Simulation summary

- Lu₅Co₆Ni₅ (space group #44): r2SCAN modulus of elasticity in shear 38 GPa, Young's modulus E 103 GPa